First-principles data

## MoAlO2 [R-3m]
PBEsol+DMFT results
computed energy gap: 0.00 eV